DFT results

rev-vdW-DF2 run on adsorbate-free Cu(111) surface, ordered monolayer of the phosphonic acid C18H39O3P (R-PO(OH)2 → RPO3* + H2, R = octadecyl), Γ = 3.64 molecules nm⁻², 1/cell (remark: not checked against measurements) finished: reaction energy per molecule relative to the uncoated surface and gas-phase molecules (negative = favorable) = -1.67 eV, reaction energy per unit area relative to the uncoated surface and gas-phase molecules (negative = favorable) = -6.1 eV/nm², work function of the bare surface = 5.07 eV
r2SCAN+rVV10 on rev-vdW-DF2 geometries run on (-111) face of bare monoclinic HfO2, ordered monolayer of the carboxylic acid C13H10O2 (R-COOH → RCOO* + H*, R = biphenyl-4-yl, H* on a surface anion), Γ = 4.58 molecules nm⁻², 2/cell (remark: not checked against measurements) finished: reaction energy per molecule relative to the uncoated surface and gas-phase molecules (negative = favorable) = -2.96 eV
optB88-vdW on rev-vdW-DF2 geometries run on Al2O3(0001) (α phase, clean surface), ordered monolayer of the phosphonic acid C2H7O3P (R-PO(OH)2 → RPO3H* + H*, R = ethyl, H* on a surface anion), Γ = 5.11 molecules nm⁻², 1/cell (remark: not checked against measurements; protons moved, so the layer isn't quite the equation's product; includes a rearrangement of the surface) finished: reaction energy per molecule relative to the uncoated surface and gas-phase molecules (negative = favorable) = -3.76 eV